compound, case, functional, remark, ⁹¹Zr dipolar hyperfine term T (A∥ = a_iso + 2T) [MHz]
m-zirconia, "F–F defect pair (F_O–F_O), charge +1, spin 1/2, on the O site with 3 Zr at a mean 2.09 Å and the O site with 3 Zr at a mean 2.09 Å, about C1 symmetry, nucleus: Zr with 7 O at 2.07 to 2.30 Å, 3.33 Å from the atom with the most spin", PBEsol on HSE06 geometries, "hardly checked against measurements for such a metal; the orbital term is left out, and may be large; the isotropic part lacks core polarization", -1.81